First-principles data

Q: What does r2SCAN give for a CoNiGe(10-10) slab (P-62m) (film thickness 5.7 Å)?
A: The work function is 4.65 eV.

Task: estimate the r2SCAN+SOC result for a Sr_Al[0] center in Sr3NbAl2O9 (P-3m1) (45-atom supercell, referenced to the pure elements) (remark: doubtful: this method may have relaxed the cell to another structure than the given one).
Answer: defect formation enthalpy ΔH_f 7.83 eV

Q: What does HSE06 give for a Ga_Se center (site 2 of 2) in BaSc2Se4O12 (P-1) (substituted fraction x = 1/8)?
A: The unit-cell parameter a is 5.484 angstrom, the lattice parameter b is 7.119 angstrom, the cell length c is 8.021 angstrom, the average bond length at the dopant site (3 nearest neighbors) is 1.763 angstrom and the ΔV/V (per-atom volumes) is 1.156 %.

Task: estimate the PBEsol result for a Pd_Ni center in B2 NiMn (substituted fraction x = 1/16).
Answer: electronic DOS in a window of about ±0.4 eV centered on the Fermi energy 0.788 states/eV per atom, spin polarization around the Fermi energy -41.38 %, total spin magnetic moment of the cell 68.91 μB and maximum atom-resolved spin moment 3.451 μB

Q: What does r2SCAN give for the (10-10) surface of NbCu2 (P63/mmc) (12.5 Å film)?
A: The theoretical energy gap is 0.00 eV.

Q: What does PBEsol give for Ta4AuSiC2 (P-6m2)?
A: The electronic DOS in a window of about ±0.4 eV centered on the Fermi energy is 0.439 states/eV per atom.

Q: What does r2SCAN give for Cd2SnS4 (I-4)?
A: The reciprocal of the direction-averaged inverse hole effective mass is 0.502 m_e.

Task: estimate the vdW-DF-cx result for a TaNbN2(11-20) slab (P-6m2) (film thickness 5.9 Å).
Answer: electronic DOS in a window of about ±0.2 eV centered on the Fermi energy 0.616 states/eV per atom

Q: What does HSE06 give for a v_Al[0] center in YCuAl2 (C2/m) (36-atom supercell, referenced to the pure elements) (remark: doubtful: it includes the strain energy of another functional's geometry)?
A: The defect formation enthalpy ΔH_f is 2.07 eV.

Task: estimate the PET-OMat-S (machine-learned potential) result for Ni6Zn2N (Fm-3m).
Answer: longitudinal sound velocity v_l (polycrystalline) 5.661 km/s, speed of sound (shear waves, polycrystal) 2.917 km/s and elastic-constant Debye temperature T_D 439.9 K

Task: estimate the r2SCAN+D3(BJ)-ATM result for a Ti3C2O(010) slab (C2/m) (film thickness 9.1 Å).
Answer: theoretical energy gap 0.00 eV

Q: What does vdW-DF3-opt1 give for the (110) surface of CaRhZn (Pnma) (11.1 Å film)?
A: The electronic DOS in a window of about ±0.2 eV centered on the Fermi energy is 0.464 states/eV per atom.

Task: estimate the r2SCAN result for a v_N[0] center (site 1 of 2) in B5N2PAs2 (Cm) (calculated in a cell of 30 atoms).
Answer: total spin magnetic moment of the cell 1 μB and maximum atom-resolved spin moment 0.205 μB

Q: What does r2SCAN give for Sc4BiSe3 (I4/mmm)?
A: The volume per atom is 22.3 A^3/atom.

Q: What does HSE06 give for S substituting for Cl in LiAg3Cl4 (I-42m) (25% S)?
A: The theoretical maximum gap around the Fermi energy is 2.820 eV and the theoretical energy gap between occupied and unoccupied states is 0.000 eV.

Task: estimate the r2SCAN result for an In_Zn center (next to 3 Se and 1 Te) in Cd3Zn2Se3Te2 (P1) (substituted fraction x = 1/6) (remark: doubtful: the moment doesn't fit the electron count, so bands are partly filled on this k-mesh).
Answer: theoretical maximum gap around the Fermi energy 0.542 eV and theoretical energy gap between occupied and unoccupied states 0.000 eV